Calculated properties

r2SCAN+rVV10 shifted to the HSE06 gap gives BaSn₂GeBr₈ (P2/m) a n (E ∥ b, λ = 589 nm) of 2.36, a refractive index (589 nm, 40° from c) of 2.43 and a refractive index at 589 nm in a direction 41° from the a axis of 2.49.
r2SCAN shifted to the HSE06 gap predicts that K2SrTh2Mo6O24 (P-1) has a refractive index (589 nm, 37° from c) of 2.16, a refractive index (589 nm, 53° from c) of 2.19 and a refractive index at 589 nm in a direction 20° from the a axis of 2.23.
r2SCAN+U shifted to the HSE06 gap gives MnInMoF₆ (P-31c) a refractive index perpendicular to the c axis at 589 nm of 1.70 and an index of refraction along c at a wavelength of 589 nm of 1.67.
r2SCAN shifted to the HSE06 gap gives K₂CdSiO₄ (Pca2₁) a refractive index for 589 nm light polarised parallel to the a-axis of 1.67, a n (E ∥ b, λ = 589 nm) of 1.67 and an index of refraction along c at a wavelength of 589 nm of 1.68.
r2SCAN+rVV10 shifted to the HSE06 gap gives C₅H₇ClN₂NiO₄ (Pna2₁) a refractive index for 589 nm light polarised parallel to the a-axis of 1.82, a n (E ∥ b, λ = 589 nm) of 1.79 and an index of refraction along c at a wavelength of 589 nm of 1.65.
r2SCAN shifted to the HSE06 gap predicts that B₃AsO₆ (C2/c) has a n (E ∥ b, λ = 589 nm) of 1.72, an index of refraction at 589 nm almost perpendicular to the ab-plane of 1.79 and a refractive index at 589 nm in a direction 7° from the a axis of 1.84.
r2SCAN+rVV10 shifted to the HSE06 gap gives RbCaBr₂Cl (P4/mbm) a refractive index perpendicular to the c axis at 589 nm of 1.71 and an index of refraction along c at a wavelength of 589 nm of 1.70.
r2SCAN shifted to the HSE06 gap gives CaBeB₁₄ (Imma) a refractive index for 589 nm light polarised parallel to the a-axis of 3.15, a n (E ∥ b, λ = 589 nm) of 3.07 and an index of refraction along c at a wavelength of 589 nm of 3.15.
r2SCAN+rVV10 shifted to the HSE06 gap predicts that C₄H₈N₂O₄ (Pbca) has a refractive index for 589 nm light polarised parallel to the a-axis of 1.56, a n (E ∥ b, λ = 589 nm) of 1.59 and an index of refraction along c at a wavelength of 589 nm of 1.75.
r2SCAN+rVV10 shifted to the HSE06 gap predicts that NaCa₂SbCl₈ (P2/m) has a refractive index at 589 nm in a direction 34° from the a axis of 1.91, a refractive index (589 nm, 35° from c) of 1.92 and a n (E ∥ b, λ = 589 nm) of 1.94.
r2SCAN shifted to the HSE06 gap predicts that tungsten trioxide (P-42₁m) has a refractive index perpendicular to the c axis at 589 nm of 2.39 and an index of refraction along c at a wavelength of 589 nm of 2.29. When WO3 (P21/c) is measured, the refractive index is 2.5 (single crystal, 298 K, mean of principal indices, modified Chaulnes method) and the refractive index is 2.3.
r2SCAN+rVV10 shifted to the HSE06 gap predicts that Sr₃SnSe₄ (P4/mmm) has a refractive index perpendicular to the c axis at 589 nm of 3.77 and an index of refraction along c at a wavelength of 589 nm of 2.78.
r2SCAN shifted to the HSE06 gap predicts that NaAg2InF8 (I422) has a refractive index perpendicular to the c axis at 589 nm of 1.69 and an index of refraction along c at a wavelength of 589 nm of 1.88.
r2SCAN shifted to the HSE06 gap predicts that Pr₂PtO₄ (Cmce) has a refractive index for 589 nm light polarised parallel to the a-axis of 2.17, a n (E ∥ b, λ = 589 nm) of 2.74 and an index of refraction along c at a wavelength of 589 nm of 2.74.
r2SCAN+rVV10 shifted to the HSE06 gap predicts that C₃H₁₀CdCl₃N (Pnma) has a refractive index for 589 nm light polarised parallel to the a-axis of 1.69, a n (E ∥ b, λ = 589 nm) of 1.70 and an index of refraction along c at a wavelength of 589 nm of 1.68.
r2SCAN+rVV10 shifted to the HSE06 gap predicts that CsNaPdAs₂ (Cmcm) has a refractive index for 589 nm light polarised parallel to the a-axis of 3.50, a n (E ∥ b, λ = 589 nm) of 3.50 and an index of refraction along c at a wavelength of 589 nm of 3.74.